hydrogen interstitial close to the amorphous SiO2/amorphous InGaZnO4 interface (d = 5.7 Å from interface 1 into a-SiO2, bonding: 1 O (q = +1), 1 Si (q = -1)) was studied in TASK (remark: one site in one model; one charge is only metastable; its depth differs with its charge; the same calculation in HSE06 missed its lab check), where its E_t − E_v (+1/0), a-InGaZnO4 equals 3.70 eV.
an O vacancy with 2 N in place of 2 O beside it near the interface of amorphous Al2O3 on amorphous InGaZnO4 (2.4 Å deep in a-InGaZnO4, measured from interface 1) was studied in HSE06 (remark: one site in one model; a metastable level; the glass itself may hold the carrier; a nearby site is lower; a lower state of another sort isn't counted; the defect moves or rebonds away from this site; includes a wider rearrangement of the stack; this method missed its lab check), where its E_t − E_v (+3/+2), a-InGaZnO4 equals 2.46 eV.